Simulation summary

| Crystal | System | Functional | Remark | Result |
|---|---|---|---|---|
| hydroxylated m-HfO2(001) slab with 7.6 bridge-bonded OH per nm² of surface | C atom (bonded to 3 H and N; one of 2 alike) of intact adsorbed HNMe2, adsorption density 0.95 nm⁻² | r²SCAN ΔSCF on r²SCAN+rVV10 geometries | not checked against measurements | C 1s XPS chemical shift relative to C bonded to 3 H and N in gaseous dimethylamine (HNMe2) -0.80 eV; initial-state part of the C 1s shift (relative to C bonded to 3 H and N in gaseous HNMe2) 0.59 eV; final-state (screening) part of the C 1s shift (relative to C bonded to 3 H and N in gaseous HNMe2) -1.39 eV |
| (101)-oriented α-cristobalite SiO2 with a single-silanol surface concentration of 4.9 × 10¹⁴ cm⁻² | C atom (in C6H19AlHfN3O2; bonded to 3 H and N; one of 6 alike) of the adsorbed product of the step Al-O-H* + Hf(NMe2)4 → Al-O-Hf(NMe2)3* + HNMe2 (earlier: AlMe3 monomer binds at O-H and loses Me as CH4, then H2O replaces the grafted group's Me with OH, releasing CH4 (twice)), adsorption density 0.61 nm⁻² | HSE06 ΔSCF on r²SCAN+rVV10 geometries | not checked against measurements; the product may have lower forms | core-level shift of C 1s, referenced to C bonded to 3 H and N in isolated Hf(NMe2)4, mean of 8 such atoms -0.04 eV |
| β-Ga2O3 (010) surface without adsorbates | C atom (in C4F5; bonded to F and C, and to O of the surface) of reacted hexafluorobutadiene (split into F (on Ga) and C4F5 (on Ga and O)), adsorption density 0.73 nm⁻² | PBEsol ΔSCF on r²SCAN+rVV10 geometries | not checked against measurements; the surface is metastable, as it has a lower form; other products may be lower; less sure, as electrons probably drifted into a level that the hole pulls down | C 1s BE shift (reference: C attached to C and 2 F in C4F6 vapor) -0.87 eV |
| NH2- and NH-covered beta-phase Si3N4(0001) (6.0 and 6.0 per nm², respectively) | C atom (in a molecule with no bond to the surface; bonded to 2 H, N and C; C-N 1.46 Å, C-C 1.52 Å) of intact adsorbed Ta(NtBu)(NEt2)3, adsorption density 0.67 nm⁻² | PBEsol ΔSCF on r²SCAN+rVV10 geometries | not checked against measurements | core-level C 1s binding-energy shift (relative to C bonded to 2 H, N and C in gaseous Ta(NtBu)(NEt2)3, a mean over 6 such atoms) -1.43 eV |
| pristine (-111) facet of m-ZrO2 | C atom (in C12H29N3Ta; bonded to 3 H and C; C-C 1.53 Å) of reacted Ta(NtBu)(NEt2)3 (split into C12H29N3Ta (on O and Zr) and C4H10N (on Zr)), adsorption density 0.56 nm⁻² | PBEsol ΔSCF on r²SCAN+rVV10 geometries | not checked against measurements; other products may be lower | core-level C 1s binding-energy shift (relative to C bonded to 3 H and C in gaseous Ta(NtBu)(NEt2)3, C-C 1.53 Å) -0.14 eV |
| bare Co(0001) | C atom (in C6H14N; bonded to H, N and 2 C; one of 2 alike) of the adsorbed product of the step SiH3(NiPr2) → SiH3* + NiPr2*, coverage 1.19 per nm² | PBEsol ΔSCF on r²SCAN+rVV10 geometries | not checked against measurements; the product may have lower forms | core-level C 1s binding-energy shift (relative to C bonded to H, N and 2 C in gaseous SiH3(NiPr2), after adding the adsorbate-free surface's work function) -1.09 eV |
| clean RuAl(110) surface | C atom (in C8H12Pt; bonded to H and 2 C, and to Ru of the surface; C-C 1.46 to 1.47 Å, C-surface Ru 2.16 Å) of reacted Pt(MeCp)Me3 (split into C8H12Pt (on Al and Ru), CH3 (on Al and Ru) and H (on Ru)), adsorption density 1.00 nm⁻² | r²SCAN ΔSCF on r²SCAN+rVV10 geometries | not checked against measurements; other products may be lower | core-level C 1s binding-energy shift (relative to C bonded to H, 2 C and Pt in gaseous Pt(MeCp)Me3, C-C 1.43 Å, C-Pt 2.33 Å, after adding the adsorbate-free surface's work function) -0.82 eV; initial-state part of the C 1s shift (relative to C bonded to H, 2 C and Pt in gaseous Pt(MeCp)Me3, C-C 1.43 Å, C-Pt 2.33 Å, after adding the adsorbate-free surface's work function) 1.81 eV; final-state (screening) part of the C 1s shift (relative to C bonded to H, 2 C and Pt in gaseous Pt(MeCp)Me3, C-C 1.43 Å, C-Pt 2.33 Å, after adding the adsorbate-free surface's work function) -2.63 eV |
| hydroxylated α-Al2O3(0001) slab carrying 15.3 bridging OH groups per square nanometer of surface | C atom (in C4H13AlN; bonded to 2 H, N and C) of the adsorbed product of the step O-H* + AlH3(NEtMe2) → O-AlH2(NEtMe2)* + H2, adsorption density 0.73 nm⁻² | PBEsol ΔSCF on r²SCAN+rVV10 geometries | not checked against measurements; the product may have lower forms | core-level C 1s binding-energy shift (relative to C bonded to 2 H, N and C in gaseous AlH3(NEtMe2)) -1.86 eV |